Simulation summary

compound & case & functional & remark & result \\
\hline
bare m-HfO$_{2}$(001) surface & N atom (bonded to N, and to O and Hf of the surface) of intact adsorbed N2O, coverage 0.95 per nm² & r2SCAN ΔSCF on r2SCAN+rVV10 geometries & not checked against measurements; the surface is metastable, as it has a lower form & N 1s initial-state shift vs N bound to N in gaseous N$_{2}$O 1.36 eV \\
bare TiN(100) & N atom (in C2H6N; bonded to 2 C, and to Ti of the surface) of the adsorbed product of the step Sn(NMe2)4 → Sn(NMe2)3* + NMe2*, coverage 0.86 per nm² & r2SCAN ΔSCF on r2SCAN+rVV10 geometries & its lab check passed, but had no case like this; the product may have lower forms & initial-state component of the N 1s binding energy shift with respect to the substrate line -0.32 eV \\
clean Cu(111) & N atom (in a molecule with no bond to the surface; bonded to 3 C) of intact adsorbed NEt3, coverage 1.14 per nm² & r2SCAN ΔSCF on r2SCAN+rVV10 geometries & not checked against measurements & initial-state part of the N 1s shift (relative to N bonded to 3 C in gaseous NEt3, after adding the adsorbate-free surface's work function) 1.98 eV \\
SiO$_{2}$/Al$_{0.25}$Ga$_{0.75}$N system (polar Al$_{0.25}$Ga$_{0.75}$N orientations) & N atom (bonded to 1 Si at 1.78 Å, 1 Al at 1.99 Å and 2 Ga at 2.01 to 2.02 Å; bonded to the added Si; 1.3 Å into the Al0.25Ga0.75N from the interface at the metal face (0001) of Al0.25Ga0.75N) at a Ga dangling bond (backed by three N) with Si in place of the Ga (charge +1; spin moment 1 μB; 0.8 Å into the Al0.25Ga0.75N from the interface at the metal face (0001) of Al0.25Ga0.75N) in a stack & PBEsol ΔSCF on HSE06 geometries & atoms' shifts narrowly missed their lab check; one small model of the interface & initial-state contribution to the N 1s core-level shift relative to the same atom without the defect 1.10 eV; N 1s chemical shift due to final-state effects, relative to the same atom in the defect-free system -0.03 eV \\
(0001)-oriented hexagonal La$_{2}$O$_{3}$ with a hydroxylated surface carrying 10.0 OH sites per nm² & N atom (in C4H12N2Zr; bonded to 2 C and Zr; one of 2 alike) of the adsorbed product of the step O-H* + O-Zr(NMe2)3* → (O)2Zr(NMe2)2* + HNMe2 (earlier: Zr(NMe2)4 binds at O-H and loses NMe2 as HNMe2), coverage 0.83 per nm² & r2SCAN ΔSCF on r2SCAN+rVV10 geometries & not checked against measurements; one of several forms of this termination; the surface is metastable, as it has a lower form; the product may have lower forms & N 1s core-level shift excluding final-state screening (vs. N coordinated to 2 C and one Zr in Zr(NMe2)4 gas) -1.27 eV \\